Computed values

Q: What does r²SCAN+U give for GdFeO3-type YTiO3?
A: The formation energy per atom is -3.6 eV atom⁻¹.